Task: estimate the PBEsol result for PtSi in P4/nmm.
Answer: phonon-limited resistivity at 300 K 9.5 μΩ cm
As measured, PtSi (Pnma) has a resistivity of 30 μΩ cm.

Q: What does r2SCAN give for VCuAl in I4mm?
A: The phonon-limited resistivity at 300 K is 26.6 μΩ cm.

Task: estimate the r2SCAN result for Cu (uniaxially strained by +1% along [110]).
Answer: phonon-limited resistivity at 300 K 1.7 μΩ cm
As measured, unstrained Cu (fcc, Fm-3m) has a resistivity of 1.7 μΩ cm (bulk).

Task: estimate the r2SCAN result for Ta4Nb3W in P4/mmm.
Answer: phonon-limited resistivity at 300 K 17.2 μΩ cm

Task: estimate the PBEsol result for Mo5Al in Cmmm (on the lattice of Nb5Al).
Answer: phonon-limited resistivity at 300 K 52.1 μΩ cm

Task: estimate the PBEsol result for ZrAg$_5$Ga in P4/mmm.
Answer: phonon-limited resistivity at 300 K 55.2 μΩ cm

Q: What does PBEsol give for PdNiAgIn$_2$ in P3m1 (pressure: 8 GPa)?
A: The phonon-limited resistivity at 300 K is 8.8 μΩ cm.

Task: estimate the r2SCAN result for ZrTiWSi6 in P2.
Answer: phonon-limited resistivity at 300 K 18.8 μΩ cm

Q: What does PBEsol give for HfTaInAl in P4mm?
A: The phonon-limited resistivity at 300 K is 17.3 μΩ cm.

Task: estimate the r2SCAN result for AuAg$_2$In in I4/mmm.
Answer: phonon-limited resistivity at 300 K 6.4 μΩ cm

Q: What does r2SCAN give for TaNiP in P$\bar{6}$m2 (remark: doubtful)?
A: The phonon-limited resistivity at 300 K is 53.2 μΩ cm.

Q: What does r2SCAN give for TaW2Nb2 in I4/mmm?
A: The phonon-limited resistivity at 300 K is 10.5 μΩ cm.

Q: What does r2SCAN give for Zr$_3$RuAl$_3$Sn$_2$ in P$\bar{6}$2m?
A: The phonon-limited resistivity at 300 K is 82.6 μΩ cm.

Task: estimate the PBEsol result for Y2Pt2Te in P-6m2 (on the lattice of Y2Ni2Te) (remark: doubtful).
Answer: phonon-limited resistivity at 300 K 70.9 μΩ cm

Q: What does PBEsol give for AlLaZnIn$_2$ in I4mm?
A: The phonon-limited resistivity at 300 K is 20.9 μΩ cm.

Q: What does PBEsol give for Pt$_2$CuAl in P4/mmm?
A: The phonon-limited resistivity at 300 K is 11.4 μΩ cm.

Q: What does PBEsol give for BaIrRhC$_2$ in I$\bar{4}$m2?
A: The phonon-limited resistivity at 300 K is 27.1 μΩ cm.

Task: estimate the r2SCAN result for AgPd$_5$Al$_4$ in P4/mmm.
Answer: phonon-limited resistivity at 300 K 7.7 μΩ cm

Task: estimate the r2SCAN result for Hf$_2$Te in I4/mmm.
Answer: phonon-limited resistivity at 300 K 29.7 μΩ cm

Task: estimate the r2SCAN result for HfPtAgCu in I$\bar{4}$m2.
Answer: phonon-limited resistivity at 300 K 31.3 μΩ cm

Task: estimate the PBEsol result for Ta$_3$Mo$_5$ in Im$\bar{3}$m (constrained to the V$_3$Mo$_5$ lattice).
Answer: phonon-limited resistivity at 300 K 3.1 μΩ cm

Q: What does r2SCAN give for Pd$_2$AuZn$_6$ in P$\bar{6}$2m?
A: The phonon-limited resistivity at 300 K is 11.2 μΩ cm.

Q: What does PBEsol give for La$_2$Ni$_2$SiP in P$\bar{6}$m2?
A: The phonon-limited resistivity at 300 K is 46.3 μΩ cm.

Q: What does r2SCAN give for Zr$_2$PdNi$_3$Al$_2$ in P3m1?
A: The phonon-limited resistivity at 300 K is 27.3 μΩ cm.